Calculated properties

gaseous SiH(OMe), name: hydrido(methoxo)silicon | ωB97X-D3(BJ) | Si-H distance (center to ligand) 1.545 Å | Si-O distance 1.640 Å | H-Si-O angle 97 degrees
gaseous SiH2(NEtMe), name: (ethylmethylamido)dihydridosilicon | ωB97X-D3(BJ) | Si-H distance (center to ligand) 1.496 Å | Si-N distance 1.721 Å | H-Si-H angle 111 degrees | H-Si-N angle 107 degrees